otherwise clean InAs(111)B-2×2, reaction CH3* → CH3(g) (desorption of a radical) at a surface As adatom, nothing adsorbed on one neighboring As, simulation cell of 1.92 nm² | r2SCAN+rVV10 | initial-state length of the breaking As–C bond 1.99 Å